DFT results

| compound | space group | method | remark | surface energy [J/m²] |
|---|---|---|---|---|
| MoPt8Ba8Te7O48(10-11) slab | #149 | DFT (r2SCAN) | may be polar | 1.00 |